First-principles data

formula, space group, system, method, remark, result
HfTaNb4B8, C2/m, -, PBEsol, -, density of states within about 0.4 eV of the Fermi level 0.247 states/eV per atom
SnPtSSe3, Cm, -, HSE06+D3, -, density 6.984 g/cm³; mean distance to the nearest neighbour 2.477 Å; lattice constant a 11.86 Å; lattice constant b 3.719 Å; lattice constant c 6.402 Å; β of the conventional cell 101.1 °
Mg2Hg2Zn3CdS8, Pm, -, r2SCAN, -, calculated band gap 1.36 eV
Co4Ni5Pt, Amm2, applied [100]–[001] shear of +5.4%, CHGNet 0.3.0 (machine-learned potential), -, energy relative to the unstrained cell 8.236 meV/atom; shear stress 4.516 GPa
V2MoAl, P42/mmc, -1.5% [110] uniaxial strain, MACE-MPA-0 (machine-learned potential), -, volume 14.4 Å³/atom
Cs2RbAuF6, Fm-3m, -, HSE06, "doubtful: a missing or small moment may come from starting with too little spin, or none", calculated band gap 0.00 eV
NpRu2Ge2, I4/mmm, -, PBEsol, -, density of states within about 0.2 eV of the Fermi level 2.220 states/eV per atom; spin polarisation near the Fermi level 78.66 %; largest spin moment on one atom 3.547 μB
Ta2TiBi, Cmcm, -, PET-MAD-S 1.6 (machine-learned potential), -, volume 19.7 Å³/atom